First-principles data

According to RPBE ΔSCF on r²SCAN+rVV10 geometries, a surface Co atom (bonded to 9 Co, and to Cl and W of the adsorbate; 0.2 Å above the adsorbate-free surface's top heavy atom; one of 3 alike) beside intact adsorbed WCl5 on clean (0001) surface of cobalt (at a coverage of 1.19/nm²) (remark: its lab check passed, but had no case like this; its calibration, in a metal, may not carry over; about the mean of a spin-split line) has a Co 2p3/2 BE (vs. E_F, one-point calibration to experiment) of 778.15 eV.